DFT results

| formula | symmetry | system | method | remark | result |
|---|---|---|---|---|---|
| monoclinic ZrO2 | P21/c | Si on Zr's site next to Ti on Zr's site, charge +1, spin 1/2, about C1 symmetry | r²SCAN on HSE06 geometries | a lower, rearranged state exists | net unpaired spin on all oxygen atoms combined 1.02 electrons; net unpaired spin on all silicon atoms combined -0.01 electrons; net unpaired spin on all titanium atoms combined 0.00 electrons; net unpaired spin on all zirconium atoms combined -0.02 electrons |
| rutile SnO2 | - | Tc_{Sn} center, charge +1, spin 1, about C2h symmetry | HSE06 | - | net unpaired spin on all oxygen atoms combined 0.33 electrons; net unpaired spin on all tin atoms combined 0.06 electrons; net unpaired spin on all technetium atoms combined 1.61 electrons |
| ZrSiO4 | I41/amd | P on Si's site, charge 0, spin 1/2, about Cs symmetry | HSE06 | this charge is never the stable one | net unpaired spin on all oxygen atoms combined 0.22 electrons; net unpaired spin on all phosphorus atoms combined 0.01 electrons; net unpaired spin on all silicon atoms combined 0.02 electrons; net unpaired spin on all zirconium atoms combined 0.76 electrons |
| tetragonal SrTiO3 | I4/mcm | vanadium (V, which isn't a vacancy) on Ti's site, charge 0, spin 1/2, about C1 symmetry | DD-PBE0 on HSE06 geometries | some of the distortion may be the host's own | net unpaired spin on all oxygen atoms combined 0.03 electrons; net unpaired spin on all strontium atoms combined 0.00 electrons; net unpaired spin on all titanium atoms combined 0.05 electrons; net unpaired spin on all vanadium atoms combined 0.92 electrons |
| cubic Y2O3 | Ia-3 | Zn_{Y} center, charge 0, spin 1/2, on the Y site with 6 O at a mean 2.28 Å, about C1 symmetry | HSE06 | a lower, rearranged state exists | net unpaired spin on all oxygen atoms combined 1.03 electrons; net unpaired spin on all yttrium atoms combined -0.03 electrons; net unpaired spin on all zinc atoms combined 0.00 electrons |
| wurtzite ZnO | P63mc | Pd on Zn's site, charge 0, spin 1, about Cs symmetry | PBEsol on HSE06 geometries | - | net unpaired spin on all oxygen atoms combined 0.70 electrons; net unpaired spin on all palladium atoms combined 1.21 electrons; net unpaired spin on all zinc atoms combined 0.08 electrons |